(111) face of bare copper, ordered monolayer of the alkyne C10H18 (R-C≡CH → RCC* + ½ H2, R = octyl), packing density 5.21 molecules/nm², 2 per supercell by rev-vdW-DF2 (remark: not checked against measurements) => ΔE_rxn per molecule (vs uncoated surface + gas, negative if favourable) -1.26 eV, areal reaction energy ΔE/A (uncoated surface and gas as reference, ΔE < 0 favorable) -6.6 eV/nm², φ (uncoated substrate) 5.07 eV